| Formula | Symmetry | Method | Unscreened intraband plasma energy [eV] | Lowest plasmon frequency [eV] | Solar-weighted absorptance of an optically thick sample [%] | Light transmittance τv of a 10 nm layer [%] | Hyperbolic bandwidth [eV] | Average interband contribution to Im(ε) in the 800–2500 nm range |
|---|---|---|---|---|---|---|---|---|
| Y₅ScAs₆ | C2/m, monoclinic | r2SCAN | 1.89 | 16.33 | 62 | 38 | 0.00 | 6.2 |